Within r²SCAN+rVV10, As_{Mo} in α-MoTe2 (remark: the spin is unsure) is found to have a local moment on the As atom (charge -2, in its PAW sphere) of 0.01 μB.